ThZr6Ni7In3PbBi3 (R3), temperature: 900, bands: hse06; Boltzmann transport with scattering in proportion to the density of states (r²SCAN's bands fitted to HSE06's, with spin-orbit coupling); Seebeck coefficient without doping at 900 K, with scattering in proportion to the density of states -260 μV/K
Na6LaSb3 (R-3m), temperature: 900, bands: hse06; Boltzmann transport with scattering in proportion to the density of states (r²SCAN's bands fitted to HSE06's, with spin-orbit coupling); Seebeck coefficient without doping at 900 K, with scattering in proportion to the density of states 11 μV/K